First-principles data

At the r²SCAN+rVV10 level, the Mo monomer on W(110) with a quarter of the first-layer atoms replaced by Si (remark: the added element's arrangement is assumed) shows a nearest Si neighbor distance at the minimum-energy binding site of 2.39 Å, an adsorption height at the most stable site, measured from the clean surface's topmost atom of 1.44 Å, a Bader charge at the preferred adsorption site of -0.17 e and an absolute Hirshfeld spin moment of the adatom at its most stable site of 0.00 μB.

At the ωB97X-D3(BJ) level, gaseous Mo(NHSiH2NHSiH2Cl)Cl4 shows a permanent dipole moment of 2.38 D.

At the HISS level, near-interface oxygen vacancy in a-SiO2/a-InGaZnO4 (z = 6.3 Å into amorphous InGaZnO4, with z = 0 at interface 2) (remark: one site in one model; shallow levels aren't counted; a lower structure may be missing) shows a q for E_VBM ≤ EF ≤ E_CBM in a-InGaZnO4 of 2 e.

According to scalar-relativistic Hartree-Fock, an isolated pair of neutral P and Ni atoms (lowest electronic state found, relative to the separate atoms) (remark: not checked against measurements) has an interaction energy at a separation of 1.8 Å of 2.592 eV.

At the r²SCAN with semicore states level, an O atom (bonded to 1 In and 2 Zn at 1.90 to 2.06 Å) in a-In–Ga–Zn–O with cation ratio In:Ga:Zn = 2:1:2 (sample 4, generated by quenching, no defect introduced) (remark: such values missed their lab check; a learned potential made the glass) shows a nuclear quadrupole coupling constant C_Q of ¹⁷O of 3.91 MHz.

According to r²SCAN, an O atom (bonded to 3 In; 2.81 Å from the defect) at an O vacancy holding one H (charge +1; as H on metal; the missing O was bonded to 3 In; nearest metals In at 2.0 Å, In at 2.3 Å, In at 2.4 Å, In at 3.1 Å and In at 3.6 Å) in a-In–Ga–Zn–O with cation ratio In:Ga:Zn = 10:1:1 (remark: not checked against measurements; a learned potential made the glass; without the cell's charged background, about 0.2 eV higher per unit of positive charge; with the core hole its sign may differ) has an initial-state chemical shift of the O 1s binding energy from its mean in the defect-free film of -0.11 eV and an initial-state O 1s core-level binding energy shift relative to the same atom in the defect-free structure of 0.11 eV.

At the r²SCAN level, a phosphorus-for-aluminum substitution in α-Al2O3 in R-3c (q = +2) shows an Al Bader charge (one atom, 3.6 Å from the defect center) of 2.51 e.

At the r²SCAN+rVV10 level, pyridine adsorbed on bare monoclinic ZrO2(-111) (coverage 0.75 per nm², intact) shows a shortest N(adsorbate)-Zr(surface) bond length of 2.41 Å.

According to r²SCAN, the (110) surface of Ru in Fm-3m (16.1 Å slab, relaxed in the 1×1 cell, cut between atomic planes 1.34 Å apart, for the Ru atom 1.12 Å below the outermost atom) has an out-of-plane displacement Δz from the bulk site (positive outward) of 0.07 Å, an in-plane displacement from the bulk position of 0.00 Å, a Bader charge of 0.00 e and a minimum Ru-Ru distance of 2.572 Å.

According to transition-state theory on r²SCAN+rVV10, the reaction [C6H6N]* + MoCl5 → Cl* + [C6H6N]MoCl4 at a full inhibitor layer of aniline (bound by aniline + OH* → C6H6N* + H2O; 4.2 per nm²) on model native oxide of Cu: Cu2O(100), bridging OH coverage 5.6 per nm² (surface cell area 1.43 nm², p = 10 Pa) (remark: not checked against measurements; a surface atom is drawn up, over an unknown barrier; from a constrained structure, not a true saddle; in the adsorbed product the ligand only bridges to the surface; its electronic state is in doubt; other bonds change too; the adsorbed precursor is ionized, so this holds only at about one per cell; with estimated vibrations) has a lg(r_net / s⁻¹) per site, competing pathways excluded, T = 250 °C of -9.4, a lg(r_net / s⁻¹) per site, competing pathways excluded, T = 400 °C of -7.3 and a lg(r_net / s⁻¹) per site, competing pathways excluded, T = 550 °C of -5.9.

At the r²SCAN level, a Zn atom (bonded to 5 O at 1.96 to 2.19 Å) in a-In–Ga–Zn–O with cation ratio In:Ga:Zn = 1:2:1 (sample 2, generated by quenching, no defect introduced) (remark: such values missed their lab check; a learned potential made the glass) shows a ⁶⁷Zn quadrupolar coupling constant C_Q of -22.8 MHz and a quadrupole asymmetry parameter η of 0.44.

According to DD-PBE0 on HSE06 geometries, a complex of an aluminum-for-tin substitution and an oxygen vacancy defect in rutile SnO2 (charge +2, spin 1/2, about Cs symmetry, nucleus: Sn with 6 O at 2.02 to 2.26 Å, 2.26 Å from the atom with the most spin) (remark: the isotropic part lacks core polarization) has a ¹¹⁹Sn isotropic hyperfine parameter of 75.1 MHz and an anisotropic part (A∥ − a)/2 of the ¹¹⁹Sn hyperfine interaction of 4.30 MHz.

According to PBE0-D3(BJ)/SMD//B3LYP-D4 with no outer waters, [Al(H2O)6]³⁺ + C6H15NO3 ⇌ [Al(C6H16NO3)(OH)(H2O)4]³⁺ + H2O in water (ligand, in any protonation state: triethanolamine) (remark: the same calculation in ωB97M-V/SMD missed its lab check; the method's mean absolute error on like measurements is 8.8 log units) has a log10 of the stability constant at 25 °C of 13.3.

According to r²SCAN+rVV10, isolated Rh atom on free-standing monolayer 1H-MoS2 containing a tilt grain boundary of misorientation angle 21.8° made of 5- and 7-membered rings with S-S homoelemental bonds (at the preferred binding site) (remark: the spin state depends on the k-mesh) has a Hirshfeld spin moment of Rh of 0.00 μB and a total spin magnetic moment of 3 μB.

At the B2GP-PLYP-D3(BJ)//ωB97X-D3(BJ) level, the gas-phase dissociative ionization e⁻ + Se(tBu)Cl → SeCl⁺ + tBu + 2 e⁻ (remark: not checked against measurements) shows a thermochemical threshold Eth(0 K) of 11.80 eV.

At the HSE06//r²SCAN+rVV10 level, the reaction 1/2 F2(g) → F(surface) on initially bare Si0.5Ge0.5(100), with buckled dimers (p(2×2)), after adsorbing 1.6 F per nm² (1.23 nm² supercell) (remark: r2SCAN+rVV10 missed its lab check on metals; one random arrangement of the alloy) shows a ΔEr averaged over coverage from 0 to this value of -4.51 eV.

According to transition-state theory on HSE06-D3(BJ)//r²SCAN+rVV10, the reaction [C2H3O2]* + Ru(EtCp)2 → EtCp* + [C2H3O2]Ru(EtCp)* (Ru(EtCp)2 = bis(ethylcyclopentadienyl)ruthenium) at a full inhibitor layer of acetic acid (bound by AcOH + OH* → C2H3O2* + H2O; 5.7 per nm²) on wurtzite-structure (B4) CoO(0001) with 5.7 bridging OH per nm², standing in for the native oxide of cobalt (surface cell area 1.40 nm², p = 10 Pa) (remark: not checked against measurements; from a constrained structure, not a true saddle; with estimated vibrations) has a log10[k(250 °C)/s⁻¹] for the adsorbed precursor state reacting of -35.7.

At the dielectric-dependent range-separated hybrid r²SCAN level, Zn on Mo's site in free-standing monolayer 2H-MoS2 shows a highest stable charge state of 1 e and a minimum stable charge state of -2 e.

At the r²SCAN level, polar orthorhombic HfO2 (space group Pca2_1) with 3.12% of the cations replaced by Ba and 6.25% by Nb (cell and ions relaxed to zero stress, single Hf29Nb2BaO64 SQS cell, single-domain state, 1 along the long axis, 3 along P measured from the fluorite phase) (remark: not checked against measurements) shows a stiffness coefficient C11 of 339 GPa, a stiffness coefficient C22 of 388 GPa, a stiffness coefficient C33 of 373 GPa, a stiffness coefficient C23 of 128 GPa, a stiffness coefficient C13 of 97 GPa and a stiffness coefficient C12 of 133 GPa.

At the rev-vdW-DF2 level, Zn replacing B next to a vacant N site in a free-standing h-BN monolayer (remark: such values missed their lab check) shows a (0/1-) thermodynamic transition level above the valence band edge of 3.98 eV and a charge-state transition energy E(0/-1) on the absolute vacuum scale of -1.99 eV.

According to r²SCAN+rVV10//rev-vdW-DF2, the reaction Al(Me-amd)* → Al* + Me-amd* on Al-terminated θ-CuAl2(001) precovered with 8.2 N per nm² (1.46 nm² cell, Me-amd: N,N'-dimethylacetamidinate) (remark: this method puts whole depositions too far uphill; the surface itself rearranges; the layer rearranges into a higher form than its reference, and a lower one may exist; an adsorbed atom has sunk below the surface; the search may have missed a lower arrangement of the layer; may include a further rebuilding of the surface) has an energy of reaction with all species adsorbed separately of -0.41 eV.

At the PBEsol ΔSCF on r²SCAN+rVV10 geometries level, a surface Ti atom (bonded to 5 N, and to O of the adsorbate; 0.5 Å above the adsorbate-free surface's top heavy atom) beside reacted N2O (split into N2 (on Ti) and O (on Ti)) on clean (100)-oriented TiN surface (adsorbed at a surface density of 0.86 × 10¹⁴ per cm²) (remark: its lab check passed, but had no case like this; other products may be lower) shows a Ti 2p3/2 core-level shift with respect to the substrate line of 0.23 eV.

At the r²SCAN+rVV10 level, monoclinic (P21/c) ZrO2 with Ti on 12.5% of the cation sites (clamped to the polar phase's (111) plane at 0% biaxial strain, in its own lowest orientation, one quasi-random Zr28Ti4O64 cell) (remark: not checked against measurements; the monoclinic phase is strongly distorted) shows a pseudocubic lattice parameter, shortest axis of 5.057 Å, a second-longest pseudocubic lattice parameter of 5.154 Å and a largest pseudocubic lattice parameter of 5.391 Å.

According to HSE06 on r²SCAN geometries, an O atom (bonded to 2 In and 1 Ga; 2.26 Å from the defect) at an O vacancy holding two H (charge +2; as one H on metal and a hydroxyl; the missing O was bonded to 1 In, 1 Ga and 2 Zn; nearest metals Ga at 1.8 Å, In at 2.1 Å, Zn at 2.4 Å, Zn at 2.5 Å and In at 3.5 Å) in amorphous phase of InGaZnO4 (270 K/ps quench) (remark: such values missed their lab check; a learned potential made the glass) has a nuclear quadrupole coupling constant C_Q of ¹⁷O of 4.68 MHz.